DFT-PBE gives Ti2ZrMoC4 (C2/m) a formation energy of -0.67 eV per atom. DFT (LDA) predicts that tetragonal rutile SnO₂ (starting from the rutile prototype) has a formation energy of -1.91 eV per atom. Measurements on it find a formation enthalpy of -138.8 kcal/mol, or -2.006 eV/atom (rutile).